## Cd3Zn2O5 [R-3m]
DFT-r2SCAN results
volume per atom: 11.6 A^3/atom